Calculations on BaScNi4P4 (P4/mmm) with r2SCAN yield an imaginary part of the interband dielectric function at 0.5 eV of 47, an imaginary part of the interband dielectric function at 0.75 eV of 39, an imaginary part of the interband dielectric function at 1 eV of 25, an imaginary part of the interband dielectric function at 1.25 eV of 21, an imaginary part of the interband dielectric function at 1.5 eV of 12 and an imaginary part of the interband dielectric function at 2 eV of 7.4.